Computed values

HSE gives an N vacancy with added O near the interface of HfO2 on GaN(0001) (1.5 Å into the GaN from interface 1, the Ga face, (0001), of GaN against HfO2) (remark: one site in one model; its depth differs with its charge; this method missed its lab check) a Fermi level position above the GaN VBM where the stable charge state changes between +1 and -1 of 3.09 eV.
TASK predicts that an H interstitial near the Si$_3$N$_4$/GaN(1-100) interface (depth of 1.3 Å in amorphous Si$_3$N$_4$ from interface 2, 1 N neighbor(s) in charge state +1, 1 Si neighbor(s) in charge state -1) (remark: one site in one model; one charge is only metastable; the H stays a proton, with its electrons on the stack's own atoms; its depth differs with its charge; the same calculation in HSE06 missed its lab check) has a Fermi level position above the GaN VBM where the stable charge state changes between +1 and 0 of 4.83 eV.
TASK predicts that the Si_Ga substitutional defect near the SiO$_2$/GaN interface, polar-face model (3.3 Å into GaN from interface 1, Ga-face GaN (0001) / SiO$_2$, 4-fold N coordination) (remark: one site in one model; one charge is only metastable; the same calculation in HSE06 missed its lab check) has a Fermi level position above the GaN VBM where the stable charge state changes between 0 and -1 of 3.35 eV.
HISS gives an O vacancy with added H and F near the interface of Al2O3 on GaN(0001) (depth 0.8 Å in a-Al$_2$O$_3$ from interface 1 with the Ga face (0001) of GaN) (remark: one site in one model; the same calculation in HSE06 missed its lab check) a Fermi level position above the GaN VBM where the stable charge state changes between +2 and 0 of 2.82 eV.
HSE predicts that oxygen vacancy near the interface of (0001)-oriented GaN with Al$_2$SiO$_5$ (depth 0.8 Å in a-Al$_2$SiO$_5$ from interface 1 with the Ga face (0001) of GaN) (remark: one site in one model; a lower structure may be missing; this method missed its lab check) has a Fermi level position above the GaN VBM where the stable charge state changes between +2 and +1 of 2.48 eV.